[rev-vdW-DF2] dissociation of adsorbed AlH(CH₃)Cl into Al(CH₃)Cl* and H* on Al-terminated Al₃Ti(110): transition-state Al–H bond length for the bond being broken = 3.11 Å, abs(ν_imag) at the TS, rigid slab = 438 cm-1, net atomic Bader charges summed over the adsorbate in the transition state = -1.25 e, ZPE(TS) − ZPE(reactant state) = -0.06 eV